Computed values

crystal  system  theory  computed gap between the filled and empty levels at Γ (in a periodic sheet of 81 atoms) [eV]
one helium atom on suspended defect-free monolayer 1H-MoSe2  at the physisorption minimum  HSE06-D3(BJ) on r²SCAN+rVV10 geometries  1.92